Calculated properties

DFT-PBEsol predicts that a neutral Sn vacancy (10-fold site) in AgSn5 (Fmmm) (24-atom cell) has a mean outward shift of the defect site's first shell of neighbours of -0.152 Å and a largest shift of a host atom of 0.244 Å.